At the r²SCAN level, GaNiCoTa (P4̄2m, #111) (remark: doubtful: it includes the strain energy of another functional's geometry) shows a total-energy difference E − E(ordered F4̄3m) of -61.21 meV atom⁻¹.

At the AM05 level, HgSrBaGe (P4/nmm, #129) (remark: doubtful: it includes the strain energy of another functional's geometry) shows a total-energy difference E − E(ordered F4̄3m) of 154.5 meV atom⁻¹.

At the HSE12s level, TaNbWMo (P-43m) (remark: doubtful: it includes the strain energy of another functional's geometry) shows a total-energy difference E − E(ordered F4̄3m) of -3.519 meV atom⁻¹.

At the optB88-vdW level, IrCaNaH₆ (P4₂/mmc, #131) shows a total-energy difference E − E(ordered F4̄3m) of 6.052 meV atom⁻¹.

According to r2SCAN+SOC, IrHfSb (P4/nmm, #129) (remark: doubtful: it includes the strain energy of another functional's geometry) has a total-energy difference E − E(ordered F4̄3m) of 354.6 meV atom⁻¹.

At the DFT-LDA level, BeZrIrAl (P-42m) (remark: doubtful: it includes the strain energy of another functional's geometry) shows a total-energy difference E − E(ordered F4̄3m) of 116.7 meV atom⁻¹.

According to r2SCAN+rVV10, AlPdZrLi (P4₂/mmc, #131) (remark: doubtful: it includes the strain energy of another functional's geometry) has a total-energy difference E − E(ordered F4̄3m) of 154.7 meV atom⁻¹.

According to HSE, ZnPtHfMg (P4/nmm, #129) (remark: doubtful: it includes the strain energy of another functional's geometry) has a total-energy difference E − E(ordered F4̄3m) of 40.33 meV atom⁻¹.